Within WC, the (100) surface of La3Zn2Sn2 in Immm (8.9 Å film) is found to have a mean density of states in a window of roughly ±0.2 eV centred on E_F of 1.184 states/eV per atom.